Computed values

ωB97M-V//r²SCAN+rVV10 run on BCl3 adsorbed on bare monoclinic WO3(001), coverage 0.92 per nm², intact (remark: not checked against measurements) finished: ΔE_ads (negative means binding) = -0.96 eV
rev-vdW-DF2 run on Ru(0001), with a quarter layer of O in hcp hollows (2×2), band of the in-plane vibration of H bonded to three Ru (the lower in wavenumber of 2 such; one mode per cell) at the reacting site after the step RuCp2 → C10H9Ru* + H* (RuCp2 dissociates at a C-H bond of a ring), 1.0 nm² cell (remark: such values missed their lab check in r2SCAN+rVV10; the product may have lower forms) finished: harmonic frequency ω = 658 cm⁻¹
PBEsol with a finer k-mesh on r²SCAN+rVV10 geometries run on polar tetragonal (P4mm) PbZr₀.₅Ti₀.₅O₃(001) slab between the (001) faces of two short-circuited iridium electrodes, 17 cation layers thick, (Zr,Ti)O₂-terminated, ordered alloy, fcc Ir electrodes strained to the film, abrupt single-domain model (remark: the same calculation in r2SCAN+rVV10 missed its lab check; carriers spilled into the film in r2SCAN+rVV10, so barriers and fields reflect a pinned band edge, not the interface; includes any change in the interface's bonding) finished: electron barrier change ΔΦn upon polarization switching (away from the electrode minus toward it) = 1.05 eV
r²SCAN+rVV10//rev-vdW-DF2 run on Si₂Cl₆* → 2 SiCl₃* at the Co/Si-terminated CoSi(100) surface covered beforehand by 3.4 PF₃ per square nanometre, lateral cell area: 1.17 nm² (remark: the same calculation in rev-vdW-DF2 missed its lab check on clean surfaces' barriers; the barrier may be far too high, as the path may not begin at the reactant's lowest pose; the slab's lower magnetic state isn't used; further bonds break past the saddle) finished: barrier height from the adsorbed reactant to the transition state = 2.03 eV, apparent activation energy relative to the gas-phase reactant = 0.80 eV, TS energy shift, covered minus clean surface, gas-referenced = 2.31 eV
r²SCAN on HSE06 geometries run on wurtzite GaN (P6₃mc), calcium replacing gallium, charge 0, spin 1/2, about Cs symmetry, nucleus: N with 4 Ga at 1.93 to 1.96 Å, 2.89 Å from the atom with the most spin, mean of 2 alike (remark: in a test radical the isotropic part was over 25% off the all-electron value) finished: ¹⁴N Fermi contact hyperfine constant = 4.71 MHz, nitrogen-14 anisotropic hyperfine parameter (A∥ − a)/2 = 3.70 MHz
HISS run on an O vacancy near the interface of amorphous Al2O3 on β-Ga2O3(-201), 1.4 Å into the amorphous Al2O3 from interface 1, at a site bonded to 3 Al (remark: one site in one model; a metastable level in HSE06; the same calculation in HSE06 missed its lab check) finished: (+1/0) charge transition level above the VBM of β-Ga₂O₃ = 4.34 eV
HSE06 run on monoclinic ZrO₂ (P2₁/c), hafnium–titanium defect pair (Hf_Zr–Ti_Zr), charge -2, spin 1, about C1 symmetry, nucleus: O with 2 Zr at 2.11 to 2.20 Å, 1 Hf at 2.12 Å and 1 Ti at 2.31 Å, 2.31 Å from the atom with the most spin finished: a_iso(¹⁷O) = 1.63 MHz, A_dip(¹⁷O) (A∥ = A_iso + 2A_dip) = 0.41 MHz, ¹⁷O quadrupolar coupling constant CQ = -0.62 MHz, nuclear quadrupole coupling asymmetry η = 0.57, net spin within the atom's Voronoi cell = 0.025 electrons
r²SCAN on r²SCAN+rVV10 geometries run on clean (001)-oriented C54 TiSi₂ surface, F atom (bonded to C; one of 7 alike) of intact adsorbed octafluorocyclobutane, coverage = 0.64/nm2 (remark: the thin slab distorts; the surface is metastable, as it has a lower form; at best metastable, as a reacted form is lower; a charge-transfer final state, so the main line may lie higher) finished: Bader charge on F in the core-hole state, including the charge of the hole = 0.00 e, number of electrons gained by the adsorbate on core-hole formation from Bader analysis, which overestimates the charge transfer = 0.87
PBEsol at r²SCAN's lattice run on cubic Y₂O₃ (Ia3̄), hydrogen–oxygen defect pair (Hᵢ–Oᵢ), charge -1, C1 symmetry, local vibrational mode: the 2nd highest of 5, a bend or wag of H across its bond to O finished: harmonic frequency ω = 1709 cm⁻¹
TASK run on Ga_Si near the Si₃N₄/Al₀.₂₅Ga₀.₇₅N polar-face interfaces, 1.7 Å into amorphous Si₃N₄ from interface 1 (metal-polar Al₀.₂₅Ga₀.₇₅N(0001)/Si₃N₄), site bonded to 4 N (remark: one site in one model; one charge is only metastable; the glass itself may hold the carrier; involves a charge at which the stack's own anions bond to each other; the same calculation in HSE06 missed its lab check) finished: Fermi level position above the Al₀.₂₅Ga₀.₇₅N VBM where the stable charge state changes between +1 and 0 = -0.39 eV
r²SCAN run on non-crystalline In–Ga–Zn oxide with [In]:[Ga]:[Zn] = 1:3:6, Zn atom (bonded to 4 O; 3.77 Å from the defect) at an O vacancy holding one H (charge +1; as H on metal; the missing O was bonded to 1 Ga and 3 Zn; nearest metals Ga at 1.7 Å, Zn at 2.0 Å, Zn at 2.1 Å, Zn at 2.6 Å and Zn at 3.4 Å) (remark: such values missed their lab check; a learned potential made the glass) finished: C_Q(⁶⁷Zn) = 14.8 MHz, asymmetry parameter of the nuclear quadrupole interaction = 0.10
detailed balance with unit sticking on r²SCAN+rVV10//rev-vdW-DF2 run on Co(tmeda)Cl2 adsorbed on Co/Si-terminated CoSi2(110), tmeda: tetramethylethylenediamine (remark: the same calculation in rev-vdW-DF2 missed its lab check on binding energies; some starts fell apart, so it may be short-lived) finished: log10 k_des(200 °C) in s⁻¹ = 0.9, log10 k_des(300 °C) in s⁻¹ = 4.2, log10 k_des(400 °C) in s⁻¹ = 6.5
transition-state theory on HSE06-D3(BJ)//r²SCAN+rVV10 with a ωB97M-V cluster correction run on α-cristobalite SiO₂(101) at a hydroxyl coverage of 4.9 nm⁻² (one OH per silanol Si), reaction OH* + NH3 → NH2* + H2O (surface group's replacement), lateral cell size 1.63 nm² (remark: not checked against measurements; a higher saddle may lie on the way) finished: log10 of the rate constant (s⁻¹) for reaction from the adsorbed state at 300 °C = -4.4, log10 of the rate constant (s⁻¹) for reaction from the adsorbed state at 400 °C = -2.2
LDA run on a bilayer of WSiGeN4 (N-Ge-N-W-N-Si-N from the bottom) on WSi2N4 in AbBcBbA CbBaBbC stacking, sites lettered from the bottom, anions in capitals, strained to a common lattice (remark: not checked against measurements) finished: absolute VBM position (referenced to the vacuum above) = -4.733 eV, CB edge position vs. top vacuum level = -3.409 eV
r²SCAN+rVV10 run on (001)-(2×1) surface of Ge, clean away from the reaction site, reaction CH3* → CH2* + H* (decomposition of an adsorbed fragment; the group's H moves to a surface Ge atom that is three or more bonds from its site) at the two atoms of one dimer (Ge-CH3 and Ge-H), lateral cell area of 2.56 nm² (remark: this method missed its lab check on barriers; a lower path may exist; may be too high, as neighbouring dimers tilt alike at a saddle) finished: E_act = 2.93 eV
RPBE//rev-vdW-DF2 run on CCHCHCHCCHCHC* dissociation to CCHCHCCCHCHC* + H* at the (111) surface of platinum finished: barrier height from the adsorbed reactant to the transition state = 0.49 eV
HSE06 run on A-La₂O₃, zirconium–vacancy defect pair (Zr_La–V_O), charge 0, spin 1/2, on the O site with 4 La at a mean 2.39 Å, about Cs symmetry, nucleus: La with 7 O at 2.37 to 2.77 Å, 5.04 Å from the atom with the most spin (remark: hardly checked against measurements for such a metal; this charge is never the stable one; the orbital term is left out, and may be large; the isotropic part lacks core polarization) finished: smallest-magnitude principal value of the ¹³⁹La hyperfine tensor = -4.58 MHz, principal ¹³⁹La hyperfine coupling of second-largest magnitude = -9.56 MHz, largest-magnitude principal value of the ¹³⁹La hyperfine tensor = -10.9 MHz
RPBE on r²SCAN geometries run on NbN (P-6m2), Fe migration by the vacancy mechanism, on Nb's site, paired with a vacancy of Nb (remark: the same calculation in r2SCAN missed its lab check) finished: Q at fixed vacancy concentration = 2.17 eV
RPBE run on Cu-doped Σ5 (210)[001] symmetric tilt grain boundary of bcc W, one solute per 0.90 nm² of boundary area (remark: the same calculation in r2SCAN missed its lab check) finished: E_seg,min (from a bulk W substitutional site, negative if bound) = -1.46 eV
harmonic transition-state theory on optB88-vdW//rev-vdW-DF2 run on reaction Mo((CH3)3CN)2(NH3)* → Mo((CH3)3CNH)((CH3)3CN)(NH2)* on Mo/N-terminated β-Mo2N(001) (remark: the same calculation in rev-vdW-DF2 missed its lab check on barriers; the program warned about an electronic state) finished: log10 of the rate constant of the forward reaction in s⁻¹ at 200 °C = 3.0, log10 of the rate constant of the forward reaction in s⁻¹ at 300 °C = 4.6, log10 of the rate constant of the forward reaction in s⁻¹ at 400 °C = 5.7, 300 °C reverse rate constant, log10(k/s⁻¹) = 2.7
RPBE run on O vacancy near the a-SiO₂/monolayer-MoS₂ interface, 4.5 Å into the amorphous SiO2 from interface 1, total charge 0, reaction: Si-Si + H2O → Si-OH + H-Si (remark: one path at one site in one model; may include a change elsewhere in the stack; not checked against measurements) finished: transition-state energy relative to the isolated neutral site and gas-phase H₂O = 2.22 eV
LC-ωPBE-D3(BJ)/SMD//B3LYP-D4 run on the aqueous cleavage of the Mo-O bond of MoO2(OH)-OMoO2OH (a cluster model of MoO3) by H3PO4, 2 further explicit waters, etchant at 1 mol/L, a path on which the metal first binds the new group (remark: this method missed its lab check; includes the metal's uptake of water; the metal may hold too few waters; forms with a further bridge, which can be much lower, were left out) finished: Gibbs free energy of the product complex relative to the separated reactants at 25 °C = -1.7 kJ/mol
r²SCAN run on RuTi (Pm3̄m), vacancy-assisted hafnium migration, substitutional on the Ti site, paired with a Ti vacancy, chemical potentials limited by the elemental phases or spontaneous vacancy formation, competing compounds neglected (remark: this method missed its lab check; diffusion in real samples may be far faster) finished: diffusion activation energy at the equilibrium vacancy concentration under Ru-rich conditions = 4.84 eV, diffusion activation energy at the equilibrium vacancy concentration under Ti-rich conditions = 6.53 eV
r²SCAN+rVV10 on rev-vdW-DF2 geometries run on pristine Rh(111), ordered monolayer of the thiol C11H24S (R-SH → RS* + ½ H2, R = undecyl), molecular coverage 4.6 nm⁻², 2 per periodic cell (remark: this kind of calculation missed its lab check; such changes were mostly too negative) finished: WF shift vs. uncoated substrate = -1.67 eV
r²SCAN run on CaO (Fm3̄m), [111] tensile deformation with full transverse and shear relaxation finished: interatomic distance of the most elongated Ca-O neighbor pair at 0% strain in tension = 2.396 Å, interatomic distance of the most elongated Ca-O neighbor pair at 1% strain in tension = 2.400 Å, interatomic distance of the most elongated Ca-O neighbor pair at 2.5% strain in tension = 2.408 Å, interatomic distance of the most elongated Ca-O neighbor pair at 5% strain in tension = 2.422 Å, interatomic distance of the most elongated Ca-O neighbor pair at 7.5% strain in tension = 2.437 Å, interatomic distance of the most elongated Ca-O neighbor pair at 10% strain in tension = 2.454 Å
HSE06 (relaxed in HSE06) run on H interstitial in 4:1:1 (In:Sn:Zn) amorphous In-Sn-Zn oxide, 150-atom supercell, sample 5 (remark: a learned potential made the glass; the activation energy is too high, to judge by measurements on In-Ga-Zn oxides) finished: percolation threshold energy for long-range hopping above the most stable site, charge state +1 = 1.41 eV
r²SCAN+rVV10 run on H-terminated InN(0001) apart from the reaction site, reaction GaCH3(g) + NH2* → NH(GaH(CH3))* (insertion in a surface bond) at a surface In atom, three out of four top-layer atoms carry H, as does an In next to the site, 1.30 nm² simulation cell (remark: not checked against measurements; its electronic state is in doubt; the path was followed in a higher electronic state; the surface has already gained unpaired spins; the surface rearranged as it relaxed) finished: activation energy from the adsorbed state = 1.58 eV
r²SCAN run on Nb₃Al (Pm3̄n) (remark: not checked against measurements) finished: bulk ballistic G/A along [111] (T = 300 K) = 1.02 ×10¹⁵ S/m²
r²SCAN run on Pb2ZrTiO6 (R3m), Fe on Ti's site finished: number of unpaired electrons in the +1 charge state = 3, number of unpaired electrons in the -1 charge state = 5, number of unpaired electrons in the -2 charge state = 4, μ_Fe in the PAW sphere at defect charge state q = +1 = 2.42 μB, μ_Fe in the PAW sphere at defect charge state q = -1 = 4.11 μB, μ_Fe in the PAW sphere at defect charge state q = -2 = 3.70 μB
r²SCAN+rVV10 run on initially bare 4H-SiC(11-20), after adsorbing 11.2 HCl per nm², 1.07 nm² cell (remark: a rebuilt layer, which a real surface needn't reach; this method missed its lab check on level shifts) finished: vacuum-level shift ΔE_vac from the unmodified surface, with the slab-interior potential as reference = 0.82 eV
r²SCAN run on vacant O site near the interface of orthorhombic-phase HfO₂(100) on amorphous Al₂O₃, 5.1 Å into the amorphous Al2O3 from interface 2, at a site bonded to 3 Al, Fermi level at the VBM of orthorhombic HfO2, against O2 molecules (remark: one site in one model; a lower structure may be missing; not checked against measurements) finished: defect formation energy E_f for q = +2 = 1.73 eV
LAK on r²SCAN geometries run on amorphous Ga-Zn oxide (Ga:Zn = 1:5), H atom (neighbours Ga at 1.74 Å (which has 3 O), Ga at 1.74 Å (3 O); nearest O at 2.64 and 2.65 Å) at an O vacancy holding one H (charge +1; as H on metal; the missing O was bonded to 2 Ga and 1 Zn; nearest metals Ga at 1.9 Å, Ga at 2.0 Å, Zn at 2.6 Å, Zn at 3.0 Å and Zn at 3.4 Å) (remark: such values missed their lab check, which had only other elements; a learned potential made the glass) finished: ²H QCC (C_Q) = 0.060 MHz, asymmetry parameter of the nuclear quadrupole interaction = 0.44